Calculated properties

[r2SCAN+D3(BJ)] zirconium tritelluride (No. 11): density of states within about 0.2 eV of the Fermi level = 0.257 states/eV per atom
[PBEsol] RhNiCuGa (No. 216), (110)-oriented surface, 8.2-Å-thick slab (remark: doubtful): density of states within about 0.2 eV of the Fermi level = 0.774 states/eV per atom